Simulation summary

1. MgHfIrAl (F-43m): PET-OMAD-S (machine-learned potential) shear modulus (Hill average) 50.26 GPa, Young's modulus (Hill average) 135.2 GPa, elastic constant C11 173.4 GPa, elastic constant C12 132.0 GPa, elastic constant C44 89.63 GPa, Poisson's ratio (Hill average) 0.345
2. ScRh₃ (P6₃/mmc, #194): r²SCAN+rVV10 density of states within about 0.2 eV of the Fermi level 0.690 states/eV per atom
3. La₂Zr₂O₅S₂ (I4/mmm, #139), P = 6 GPa: HSE06 hybrid DFT lowest optical phonon at the zone centre (negative if imaginary) 53.98 cm⁻¹
4. Pb₃CaTe₄ (Cmmm, #65): PET-MAD-S 1.6 (machine-learned potential) bulk modulus 39 GPa
5. rock-salt ScS (Fm-3m), -2.25% uniaxial strain along [001], other dimensions held: M06-SX density of states within about 0.2 eV of the Fermi level 0.364 states/eV per atom, mean Fermi velocity 10.68 10⁵ m/s, energy relative to the unstrained cell 10.27 meV/atom, uniaxial stress, positive in tension -7.248 GPa
6. Mo₂VSi₆ (C222, #21), at the lattice parameters of Ti₂VSi₆: r2SCAN meta-GGA mean distance to the nearest neighbour 2.516 Å, mean distance from the Mo site to its 10 nearest neighbours 2.637 Å
7. In₂Al₄P₅Sb (P3m1, #156): HSE06 hybrid DFT calculated band gap 1.0 eV
8. wurtzite MgSe (P63mc), +1.5% biaxial strain in the (11-20) plane: r2SCAN meta-GGA lowest optical phonon at the zone centre (negative if imaginary) 59.78 cm⁻¹, mean electronic relative permittivity 4.235, long-wavelength refractive index (mean over directions) 2.058 [observed: unstrained MgSe (phase not stated): refractive index = 2.44 (at 589 nm); unstrained MgSe (rock salt, Fm-3m): electronic permittivity = 5.9]
9. BaNi2Si (R-3m): HSE06 hybrid DFT (remark: without LO-TO splitting) highest zone-center phonon 339 cm-1
10. InScAu2Si2 (P-6m2): DFT-LDA formation energy -0.5 eV/atom
11. Zr₃CN (R3̄, #148): HISS volume 15 Å³/atom
12. Ca₂SrCl₆ (P6̄2m, #189): r²SCAN+SOC calculated smallest direct gap 5.246 eV
13. CaFeRuGe2 (I-4m2): PET-OMat-S (machine-learned potential) volume 18 Å³/atom
14. Sc3AuZn3Si2 (P-62m): HSE06 hybrid DFT (remark: doubtful: it includes the strain energy of another functional's geometry) formation energy -0.7 eV/atom
15. Ba2TaMnO6 (Fm-3m): PET-OMat-S (machine-learned potential) (remark: not the ground state) volume 14 Å³/atom
16. PbGeTeO6 (P312): r2SCAN meta-GGA volume 14 Å³/atom